DFT results

Calculations on a free-standing 1.13 nm thick (112) film of NbAs (I4$_{1}$md) (asymmetric slab of 10 atomic layers, ordered N adlayer of 3.2 atoms/nm² on the Nb-terminated top surface, T = 300 K, transport along [1$\bar{1}$0]) with PBEsol + non-self-consistent spin-orbit coupling on rescaled r2SCAN geometries (remark: not checked against measurements; functionals differ widely on its moments) yield a G$_{ball}$/W (ΔE$_{F}$ = -0.2 eV) of 2.42 G₀/nm, a G$_{ball}$/W (ΔE$_{F}$ = -0.1 eV) of 1.84 G₀/nm, a G$_{ball}$/W (ΔE$_{F}$ = +0.1 eV) of 2.25 G₀/nm and a G$_{ball}$/W (ΔE$_{F}$ = +0.2 eV) of 2.35 G₀/nm.
Calculations on a free-standing 0.98 nm thick (100) film of Nb$_{3}$Al (Pm$\bar{3}$n) (thickness: 7 atomic layers, termination: Al/Nb on each face, T = 300 K, J ∥ more conductive in-plane <100> axis) with RPBE on rescaled r2SCAN geometries (remark: not checked against measurements; functionals differ widely on its moments) yield a width-normalized ballistic conductance of 5.51 G₀/nm, a ballistic conductance per unit area of 0.434 ×10¹⁵ S/m², a bulk-normalized ballistic conductance per area of 0.452, an electrical conductivity normalized to the bulk value for the same constant relaxation time of 0.305 and a majority-spin fraction of the ballistic conductance of 51 %.